DFT results

Calculations on AcTe2Tl (#225) with r2SCAN+rVV10 yield a ρ of 8.60 g/cm^3, an E_compound − E_competing phases of 85 meV atom⁻¹ and a cohesive energy per atom of 4.07 eV atom⁻¹. With r²SCAN, we obtain for Ba2O6PuZn (#225) an E_form of -2.7 eV atom⁻¹.